| Crystal | Symmetry | System | Functional | Remark | ²⁷Al isotropic hyperfine coupling constant [MHz] | ²⁷Al anisotropic hyperfine constant b (A∥ = a + 2b) [MHz] |
|---|---|---|---|---|---|---|
| wurtzite AlN | P63mc | Co on Al's site, charge 0, spin 2, about Cs symmetry, nucleus: Al with 4 N at 1.89 to 1.90 Å, 3.11 Å from the atom with the most spin, mean of 2 alike | PBEsol on HSE06 geometries | not a gapped ground state in this method; the isotropic part lacks core polarization | 3.63 | 0.73 |
| HfO2 | Pca21 | Al on Hf's site next to Ta on Hf's site, charge -1, spin 1/2, about C1 symmetry, nucleus: Al with 6 O at 1.89 to 2.10 Å, part of the defect, 3.73 Å from the atom with the most spin | r²SCAN on HSE06 geometries | the electron may be partly the host's own; the isotropic part lacks core polarization | 0.36 | 0.37 |
| α-Al2O3 | R-3c | Zn on Al's site next to Zn on Al's site, charge -1, spin 1/2, about C1 symmetry, nucleus: Al with 6 O at 1.86 to 1.97 Å, 1.86 Å from the atom with the most spin | DFT-HSE06 | HSE06, which gave the structure, may spread the hole too far; the isotropic part lacks core polarization | -13.0 | 0.68 |
| HfZrO4 | Pc | Al on Zr's site next to N on O's site, polar orthorhombic phase, Hf and Zr in alternate (001) planes, charge +1, spin 1/2, on the O site with 1 Hf and 2 Zr at a mean 2.11 Å, about C1 symmetry, nucleus: Al with 4 O at 1.81 to 2.01 Å and 1 N at 1.93 Å, part of the defect, 1.93 Å from the atom with the most spin | PBEsol on HSE06 geometries | the isotropic part lacks core polarization | -30.9 | 0.72 |